DFT results

Formula; Space group; Case; Theory; Calculated electronic band gap [eV]
SiSn; P63mc; -; GGA-PBEsol; 0.29
CuPN2; I-42d; -2.4% uniaxial strain along [001], other dimensions held; HSE; 3.30